| formula | case | theory | local moment μ_Mg (within atomic spheres, t = 4.79 fs) [μB] | local moment μ_Mg (within atomic spheres, t = 9.8 fs) [μB] | local moment μ_Mg (within atomic spheres, t = 14.41 fs) [μB] | local moment μ_Mg (within atomic spheres, t = 20.87 fs) [μB] | local moment μ_Mg (within atomic spheres, t = 28.7 fs) [μB] | local moment μ_Mg (within atomic spheres, t = 36.25 fs) [μB] |
|---|---|---|---|---|---|---|---|---|
| MgO(100) with each replaced O exchanged for 2 F, 2.8 per nm², starting from the bare surface | recoil ejection of Mg from the surface, single trajectory, topmost Mg bonded to 4 F atoms of the slab and given 16.22 eV of kinetic energy along the outward normal, 1.41 nm² supercell, T = 0 K | r2SCAN molecular dynamics | 0.00 | 0.00 | 0.00 | 0.08 | 0.19 | 0.22 |